First-principles data

[HSE06] a Si dangling bond (backed by two Ge and one O) near the interface of HfO2/SiO2 on Si0.75Ge0.25(001) strained to Si, 0.4 Å into the Si0.75Ge0.25 from interface 4, the lower (001) face of Si0.75Ge0.25 against SiO2, total charge 0, reaction: Si-H + H2O → Si-OH + H2 (remark: one path at one site in one model; the molecule starts bonded to another atom; not checked against measurements): initial-state energy relative to the isolated neutral passivated site and gas-phase H₂O = -1.16 eV
[transition-state theory on rev-vdW-DF2//r²SCAN+rVV10] hydroxylated α-cristobalite SiO₂(101) with 4.9 single silanols per nm², reaction O-SiH(NMe2)2* + H2O → O-SiH(NMe2)(OH)* + HNMe2 (co-reactant's ligand exchange; following O-H* + SiH(NMe2)3 → O-SiH(NMe2)2* + HNMe2; the grafted Si is bonded to one O of the surface), A = 1.63 nm² per surface cell (remark: r2SCAN+rVV10 missed its lab check on barriers; a higher saddle may lie on the way): log10(rate/s⁻¹) per free site from the gas at 1 Torr, 100 °C = -1.8, log10(rate/s⁻¹) per free site from the gas at 1 Torr, 200 °C = -1.3, log10(rate/s⁻¹) per free site from the gas at 1 Torr, 300 °C = -0.9, log10(rate/s⁻¹) per free site from the gas at 1 Torr, 400 °C = -0.6, log10 k (s⁻¹) for barrier crossing from the adsorbed state, 100 °C = 0.8, log10 k (s⁻¹) for barrier crossing from the adsorbed state, 200 °C = 3.2
[r²SCAN with semicore states] amorphous InGaZnO4 (cooled at 270 K/ps), Zn atom (bonded to 4 O at 1.91 to 2.03 Å), defect-free, quenched sample 6 (remark: such values missed their lab check; a learned potential made the glass): ⁶⁷Zn C_Q = 14.2 MHz
[r²SCAN-D4//ωB97X-D3(BJ)] gas-phase dissociative ionization e⁻ + AlMe(hfac) → Al(hfac) + CH3⁺ + 2 e⁻, hfac: hexafluoroacetylacetonato (remark: not checked against measurements): 0 K thermochemical threshold energy = 13.26 eV
[r²SCAN + Landauer transport] fcc Rh Σ5 (210)[001] symmetric tilt grain boundary with Al segregant, taking the place of rhodium atoms, 6.19 solute atoms per square nanometre (remark: this method missed its lab check on pure metals' clean boundaries; may not be converged): change in specific resistance relative to the clean grain boundary = 0.456 fΩ m², RA product = 0.764 fΩ m², average reflection probability R = 64.3 %, Landauer conductance per unit area = 0.8413 ×10¹⁵ S/m²
[HSE06 ΔSCF on r²SCAN+rVV10 geometries] fluorinated monoclinic HfO2(001), with 7.6 bridging F per nm², surface Hf atom (bonded to 4 O and 2 F, and to Cl of the adsorbate; 1.1 Å below the adsorbate-free surface's top heavy atom) beside intact adsorbed HfCl4, coverage 0.95 per nm² (remark: its lab check passed, but had no case like this; one of several forms of this termination; the surface is metastable, as it has a lower form; less sure for a transition metal in a compound): Hf 4f7/2 BE shift from the substrate signal = 0.48 eV
[RPBE + defect scattering theory] Mo₃Al (space group Pm3̄n, #223), W_Al (remark: not checked against measurements): Δρ0/c in the dilute limit = 36.1 μΩ cm per at.%
[r²SCAN-D4//ωB97X-D3(BJ)] the gas-phase dissociative ionization e⁻ + H2SO4 → HOSO3 + H⁺ + 2 e⁻, parent molecule: sulfuric acid (remark: not checked against measurements): 0 K thermochemical threshold energy = 17.85 eV
[HSE06] fluorite calcium fluoride, Fᵢ, most favourable atomic arrangement for each defect charge (remark: not checked against measurements): V_rel (q = 0) = 7.5 Å3
[optB88-vdW//rev-vdW-DF2] cyclo-C(CH₂CH₃)CH₂CH₂CHCHCH adsorbed on Mo(110) (remark: the same calculation in rev-vdW-DF2 missed its lab check): adsorption energy, with more negative values meaning stronger binding = -2.51 eV, ΔE_form (ref. CH₄(g) and H₂(g)) = 5.07 eV
[LC-ωPBE-D3(BJ)/SMD//B3LYP-D4] the aqueous reaction HF + SiH(GeH3)3 → SiF(GeH3)3 + H2, undissociated molecules at 1 mol/L in pure water, no explicit solvent (remark: checked against only a few measurements; the continuum hydrates HF too weakly): ΔG of reaction (25 °C) = -65.2 kJ/mol
[r²SCAN] an O vacancy with added Cl near the interface of amorphous SiO2 on amorphous InGaZnO4, 2.2 Å into the amorphous InGaZnO4 from interface 1 (remark: one site in one model; shallow levels aren't counted): thermodynamically stable charge state for all Fermi levels in the gap of amorphous InGaZnO₄ = 1 e
[r²SCAN+rVV10] silicon oxycarbide (amorphous, 9 at% C, 0 at% H, model formula Si₄₂C₁₀O₆₄), one H2 molecule, transition state at the bottleneck of one cell, in a ring of 6 Si, 1 C and 5 O atoms, centered 1.72 Å from the nearest atom of the unperturbed glass, shortest contact H–O 2.18 Å (remark: the glass is a bond-switching model): net Bader charge on the molecule = 0.01 e, molecular bond distance d_mol = 0.733 angstrom, largest atomic displacement u_max (glass atoms only) = 0.55 angstrom, glass strain energy = 0.37 eV
[RPA on r²SCAN's orbitals] interstitial Na in amorphous SrTiO₃, charge state +1, averaged over cells (remark: not checked against measurements; a learned potential made the glass; from 1 of 2 cells): change in the 10 Å migration barrier from the lowest site, relative to r2SCAN = 0.03 eV
[DLPNO-CCSD(T)/CBS//B3LYP-D4 plus ωB97M-V/SMD solvation] aqueous cleavage of the Si-C bond of Si(OH)3-CH2Cl (a cluster model of a low-k film, as made or after a plasma) by water, +3 explicit H2O, pure H2O, associative (remark: this method missed its lab check; the change with temperature is unreliable): per-bond log10 TST rate (rate in s⁻¹) in water alone at T = 80 °C = -15.3, per-bond log10 TST rate (rate in s⁻¹) in water alone at T = 160 °C = -11.8
[transition-state theory on HSE06-D3(BJ)//r²SCAN+rVV10 with a CCSD(T) cluster correction] H-covered silicon (001) surface with 2×1 periodicity, apart from the reaction site, containing one Ge atom in the nearest like top-layer site not bonded to the reaction site, reaction SiH2Cl2(g) → SiH2Cl* + Cl* (dissociative adsorption) at the two atoms of one dimer (bare Si and bare Si), A = 2.36 nm² per surface cell (remark: r2SCAN+rVV10 missed its lab check on barriers): log10(rate/s⁻¹) per free site from the gas at 1 Torr, 400 °C = 2.7, log10(rate/s⁻¹) per free site from the gas at 1 Torr, 600 °C = 2.4, log10(rate/s⁻¹) per free site from the gas at 1 Torr, 800 °C = 2.3, log10(rate/s⁻¹) per free site from the gas at 1 Torr, 1000 °C = 2.2, log10 k (s⁻¹) for barrier crossing from the adsorbed state, 400 °C = 11.0, log10 k (s⁻¹) for barrier crossing from the adsorbed state, 600 °C = 11.2
[r²SCAN+rVV10] Sc-doped layered hexagonal AlN (37.5% of cation sites, layers held flat), fully relaxed, single Al₃₀Sc₁₈N₄₈ SQS: Q_Bader(Al), mean = 2.51 e, Q_Bader(Sc), mean = 1.88 e, Q_Bader(N), mean = -2.27 e
[r²SCAN on r²SCAN+rVV10 geometries] Sr-for-Zr substitution at the (010)-plane 180° ferroelectric domain wall in o-phase (Pca2_1) ZrO₂, defect of charge -2 at (0, 0, 0) in paraelectric parent coordinates, one per 54 Å² of wall, tetragonal pattern unreversed, polar layers unshifted, oxygen staying within its cation tetrahedron as the wall advances (remark: not checked against measurements): total barrier to moving the same area of domain wall with no defect present = 0.056 eV
[DD-PBE0] O-vacancy defect in a-In-Ga-Zn-O of metal composition In:Ga:Zn = 2:1:1 (atomic), realization no. 7 of the 171-atom cell (remark: a learned potential made the glass; not checked against measurements; corrected for the glass's own relaxation): long-range Em from the lowest-energy site in the +2 charge state = 1.27 eV
[CCSD(T)//ωB97X-D3(BJ)] gaseous Ga(OH2), name: aquagallium (remark: not checked against measurements): vertical IP = 5.21 eV, adiabatic IE = 5.12 eV, adiabatic electron affinity (AEA) with the anion as a loose complex of fragments = 0.45 eV, vertical photodetachment energy of the anion (loosely associated fragments) = 0.60 eV
[r²SCAN] polar o-Hf₀.₅Zr₀.₅O₂ with 6.25% of the cations replaced by La and 1.56% of the O sites left vacant as compensation, (111) film, -3% biaxial strain, Hf₁₅Zr₁₅La₂O₆₃ SQS cell, homogeneous polarization switching with polar and spacer layers interchanged (remark: not checked against measurements): energy barrier to polarisation reversal, ΔEb = 38.0 meV per formula unit, energy difference between the reversed and initial states at fixed dopant positions = 35.2 meV per formula unit, spontaneous polarization Ps (half the switched charge along c) = 44.9 μC/cm2
[ωB97M-V//ωB97X-D3(BJ)] reaction P(SiH₃)(g) + e⁻ → P⁻(g) + SiH₃(g) (remark: not checked against measurements): 0 K thermochemical threshold energy = 1.94 eV
[r²SCAN] amorphous In-Zn oxide (In:Zn = 1:1), O atom (bonded to 1 In and 2 Zn; to 3 In and 1 Zn without the defect; 1.49 Å from the defect) at interstitial H (charge -1; as a hydroxyl; nearest metals Zn at 2.5 Å, Zn at 2.6 Å, Zn at 2.7 Å, In at 2.8 Å and Zn at 3.0 Å) (remark: not checked against measurements; a learned potential made the glass; it may ionize in a larger cell; metals trap two of the electrons, and in HSE06 such forms are almost never as stable as charge +1; includes a lasting rearrangement of the glass; without the cell's charged background, about 0.2 eV higher per unit of positive charge; with the core hole its sign may differ): initial-state oxygen 1s core-electron binding energy minus its mean value in the film without defects = -0.53 eV, change in the atom's initial-state O 1s binding energy on introducing the defect = -0.32 eV
[ωB97M-V//ωB97X-D3(BJ)] the gas-phase oxidative addition RhCl(PF3) + HI → RhHClI(PF3) (remark: this method missed its lab check on transition metals' reaction enthalpies): molar reaction enthalpy ΔrH at T = 298 K = -144.2 kJ/mol, ΔGr at 1 bar and 100 °C = -87.4 kJ/mol, ΔGr at 1 bar and 200 °C = -71.8 kJ/mol, ΔGr at 1 bar and 300 °C = -56.2 kJ/mol, ΔGr at 1 bar and 400 °C = -40.8 kJ/mol
[r²SCAN+rVV10] W(110) (clean surface), reaction [C6H13S]* + Hf(NMe2)4 → NMe2* + [C6H13S]Hf(NMe2)3 (Hf(NMe2)4 = tetrakis(dimethylamido)hafnium) at a full inhibitor layer of hexanethiol (bound by HexSH → C6H13S* + ½ H2; 6.1 per nm²), less one molecule per cell,, A = 1.48 nm² per cell (remark: not checked against measurements; from a constrained structure, not a true saddle; the reference layer relaxed to a lower form): TS energy relative to separated reactants = 5.64 eV, transition-state energy relative to the adsorbed state = 6.39 eV
[DD-RSH-CAM] carbon (space group Fd3̄m, #227), Sn_C (remark: not converged with the cell's size): photoluminescence linewidth at 300 K for recombination of a conduction-band electron with the defect in charge state +1 = 0.38 eV
[r²SCAN] PtAl (space group P2₁3, #198), isolated [111] nanowire with a diameter of 0.75 nm, made, periodic Al₁₃Pt₁₃ cell of 26 atoms, current parallel to the wire, at 300 K (remark: not checked against measurements; partly reconstructed from the ideal cut; very sensitive to the Fermi level): conductance in the ballistic limit = 2.15 G₀, ballistic Landauer conductance per cross-sectional area G/A = 0.373 ×10¹⁵ S/m², (G_bal/A)/(G_bal/A)_bulk = 1.85, conductivity relative to bulk at the same constant relaxation time = 1.14
[HSE06] bixbyite indium oxide, S_O, total magnetization (μB): 0 for q = +2, 1 for q = +1 (remark: one charge is never the lowest (negative U); such values missed their lab check): E(q = +2, Req of q = +1) − E(q = +2, Req of q = +2) = 2.38 eV, S (q = +2, from the q = +1 geometry) = 51, 1D effective phonon energy ħΩ, charge +2, +2/+1 CCD = 45 meV, 1D effective phonon energy ħΩ, charge +1, +2/+1 CCD = 23 meV
[r²SCAN ΔSCF on r²SCAN+rVV10 geometries] Ru(0001) slab with H adatoms in threefold fcc sites at full monolayer coverage, surface Ru atom (bonded to 2 H and 9 Ru, and to O of the adsorbate; level with the adsorbate-free surface's top heavy atom) beside reacted AlMe2(OiPr) (split into C4H10AlO (on Ru) and CH4 (with H from the slab, with no bond to the surface)), surface coverage 0.99 nm⁻² (remark: its lab check passed, but had no case like this; other products may be lower): Ru 3d5/2 core-level binding energy (CLBE, Fermi-level reference, aligned to one measured peak) = 279.97 eV, Ru 3d5/2 BE shift from the substrate signal = -0.02 eV, initial-state part of BE(Ru 3d5/2) − BE(substrate Ru 3d5/2) = 0.07 eV, relaxation contribution to the Ru 3d5/2 chemical shift with respect to the substrate peak = -0.09 eV
[PBEsol] Hf₀.₅Zr₀.₅O₂, tetragonal, S.G. P42/nmc, cation sites 6.25% La and 6.25% Ta, in-plane lattice fixed to the polar phase's (001) plane at -2% biaxial strain, most stable orientation of this phase, one Hf₁₄Zr₁₄La₂Ta₂O₆₄ special quasirandom structure (remark: not checked against measurements): mean optical dielectric constant = 5.40
[HSE06 on r²SCAN geometries] R3m InGaZnO₄ with 25% of the Zn atoms replaced by Nb (3.1×10²¹ cm⁻³), Ga/Zn layer-ordered crystal, periodic neutral dopants, pristine r2SCAN cell, no SOC (remark: not checked against measurements): CBM shift upon doping, with host-core alignment = -0.283 eV, retained spectral weight at the conduction band minimum (CBM) = 96 %, Nb character at the bottom of the conduction band = 1.2 %, minority-spin CBM minus majority-spin CBM = 0.094 eV
[rev-vdW-DF2] a 5-layer stack of WSe2 in AbA BcB CaC AbA CaC stacking, sites lettered from the bottom, anions in capitals (remark: not checked against measurements): site-averaged electrostatic potential difference φ_2 − φ_1 (layers indexed bottom to top) = -42.6 mV, site-averaged electrostatic potential difference φ_3 − φ_2 (layers indexed bottom to top) = -53.3 mV, site-averaged electrostatic potential difference φ_4 − φ_3 (layers indexed bottom to top) = -51.5 mV, site-averaged electrostatic potential difference φ_5 − φ_4 (layers indexed bottom to top) = 40.7 mV